According to r²SCAN, CsK2PdH3 (P4/mmm) has an energy above competing phases of 11 meV/atom.
At the r2SCAN, from the optical spectrum level, barium niobium oxide (Ba$_{5}$Nb$_{8}$O$_{18}$) (P4/mmm) shows a plasma energy of the free electrons of 3.39 eV.
At the r²SCAN level, CaGe (Cmcm) shows a spin polarisation of the current, negative for the minority spin of 0.0 %.
According to r²SCAN, MgP$_{2}$H$_{2}$F$_{10}$ (P-1) has a theoretical band gap of 8.13 eV.
According to r²SCAN, intermetallic Ag$_{2}$In (Cmcm) has a magnetic moment of 0.00 μB per atom.
At the r²SCAN level, intermetallic TcAl (P4/mmm) shows a density of 7.40 g/cm³ and a states at Fermi level of 0.867 per eV per atom.
At the r²SCAN level, cesium lithium hafnium selenide (CsLiHfSe$_{3}$) (Cmcm) (remark: without LO-TO splitting) shows a highest zone-center phonon of 451 cm⁻¹.
At the r2SCAN+rVV10 level, clinopyroxene zinc metasilicate (C2/c) shows a lowest optical vibration at Γ of 105 cm⁻¹ and a highest vibration at Γ, with the longitudinal shift of 1122 cm⁻¹.
At the r2SCAN+rVV10 level, manganese diselenide (Pnnm) shows a density of 5.39 g/cm³, an energy above competing phases of 82 meV/atom and a cohesive energy of 3.56 eV/atom.
At the r²SCAN level, 2H ε-gallium selenide shows an electronic permittivity by r2SCAN of 6.79. As measured, it has an electronic permittivity of 7.3 (ε, single crystal, in the basal plane, 298 K, near 1 um, interference fringes).
At the a learned potential, Reuss's bound at 300 K, on a structure that the potential relaxed and DFT didn't level, Na3Li3Cr2F12 (Ia-3d) shows a Reuss bulk modulus at 300 K by a learned potential of 42.4 GPa.
At the r²SCAN level, rhenium platinum boride (RePtB) (R-3m) shows a density of 17.93 g/cm³, an energy above competing phases of 63 meV/atom, a cohesive energy of 6.74 eV/atom and a states at Fermi level of 0.88 per eV per atom.
At the r²SCAN level, cesium phosphate (Imm2) shows a volume of 22.4 Å³ per atom.
According to r2SCANh, NaLi2H3 (P-3m1) has a theoretical band gap of 5.07 eV.
According to GGA-PBEsol, Ti$_{2}$NH (P2$_{1}$/m) has a magnetic moment of 0.00 μB per atom.
At the PBEsol, harmonic level, WGe2 (Pnma) (element: Ge) shows a root-mean-square displacement of Ge along one axis at 298 K by PBEsol of 0.061 Å.